According to RPBE, regular silicon-oxygen bond near the interface of amorphous Al2O3 on amorphous SiO2 (0.4 Å into the amorphous Al2O3 from interface 1, total charge 0, reaction: among the atoms of Si-O + a free H atom, a step that breaks Al-O, Al-O and Al-O and forms Al-O and O-H) (remark: one path at one site in one model; not checked against measurements) has an E_IS relative to neutral site + free H atom of 0.16 eV and a final-state energy referenced to the neutral site and a free hydrogen atom of 0.99 eV.